DFT results

Li₂CoI₄ (I4̄2m) / r²SCAN+U+rVV10 / average net Bader charge per Li atom 0.89 e / average net Bader charge per Co atom 0.91 e / average net Bader charge per I atom -0.67 e
ordered ScZrSb₀.₅As₀.₅ (I4mm) / r2SCAN meta-GGA / CIELAB lightness 73 / a* (CIELAB colour) 3 / color parameter b* 8 / CIELAB chroma C* 8
Sr₂EuI₆ (C2/m) / r²SCAN+rVV10 / NN Eu–I separation 3.25 angstrom / NN Sr–I separation 3.28 angstrom
Li₇MnN₄ (P4₂/nmc) / r²SCAN shifted to the HSE06 gap / long-wavelength refractive index 2.28 / high-frequency dielectric constant 5.20 / n(589 nm) 2.46 / long-wavelength Δn 0.084 / birefringence at 589 nm 0.154 / photon energy at which the direct absorption coefficient reaches 1 μm⁻¹ 2.62 eV
K₃PaSe₈ (I4̄2m) / HSE06 hybrid DFT / theoretical VBM–CBM gap 2.10 eV
BaCoGe₂ (Cmcm) / r2SCAN meta-GGA / formation enthalpy -0.31 eV atom⁻¹
Li₂LaTbO₂Se₂ (P4mm) / r2SCAN meta-GGA / electron effective mass mn* (density of states) 1.7 m0 / effective density of states at the conduction band edge at 300 K 5.8e+19 cm⁻³ / ΔE to next CB 0.44 eV / hole mass 0.79 m0 / valence-band density-of-states effective mass 3.0 m0 / Nv at 300 K 1.3e+20 cm⁻³
CoIr₃Ga₄ (I4/mmm), 193Ir Mössbauer spectroscopy / r2SCAN meta-GGA / site-averaged isomer shift δIS (rel. to Ir metal) -0.85 mm/s